formula, case, theory, remark, mean nearest-neighbor distance of Te [Å], shortest nearest-neighbor distance of Te [Å], longest nearest-neighbor distance of Te [Å], displacement of Te from the lattice site [Å], mean nearest-neighbor distance of the replaced atom in the undoped host [Å], mean linear lattice strain if the cell were freed [%]
Si3Ge (space group P-4m2) in which Te replaces 0.694% of the Si atoms (2.5×10²⁰ cm⁻³), "ordered alloy, charge-neutral dopants repeated periodically, Si_2Ge_2-coordinated site, cell at the pristine-host r2SCAN lattice, site symmetry mm2 (C2v)", DFT (r2SCAN), "not checked against measurements; another form is close in energy, and other methods may prefer it", 2.685, 2.648, 2.722, 0.00, 2.379, 0.095